Calculated properties

orthorhombic AuCu$_{2}$GaTe$_{4}$ (gold copper gallium telluride) (space group Amm2, no. 38) / DFT-PBEsol / DOS within ~0.4 eV of E$_{F}$ 0.423 states/eV per atom
orthorhombic La-In compound LaIn$_{2}$ (space group Cmmm, no. 65) / DFT-HSE06 / DOS within ~0.4 eV of E$_{F}$ 0.445 states/eV per atom
monoclinic Ni$_{3}$PdTe$_{8}$ (nickel palladium telluride) (space group C2/m, no. 12) / DFT-PBEsol / DOS within ~0.4 eV of E$_{F}$ 0.529 states/eV per atom
orthorhombic AgTiSnS$_{4}$ (silver titanium tin sulfide) (space group Imma, no. 74), ε = +2% along [001], all other strain components zero / DFT (LDA) / DOS within ~0.4 eV of E$_{F}$ 0.331 states/eV per atom
monoclinic La$_{2}$Mn$_{2}$Al$_{2}$C (lanthanum manganese aluminum carbide) (space group C2/m, no. 12), alternating spin-up and spin-down (010) planes / DFT-r2SCAN / DOS within ~0.4 eV of E$_{F}$ 0.644 states/eV per atom / maximum local spin moment 2.810 μB
Bi2SbSe4 (space group Imma), on the lattice of Bi2SbTe4 / DFT (LDA) / DOS within ~0.4 eV of E$_{F}$ 0.413 states/eV per atom
hexagonal rhenium ditelluride (space group P$\bar{6}$m2, no. 187), in the WTe$_{2}$ lattice / DFT (LDA) / DOS within ~0.4 eV of E$_{F}$ 0.986 states/eV per atom / DOS spin polarization near E$_{F}$ 6.00 %
TaMo6Cr (space group C2/m), Cmmm order / HSE12s / DOS within ~0.4 eV of E$_{F}$ 0.433 states/eV per atom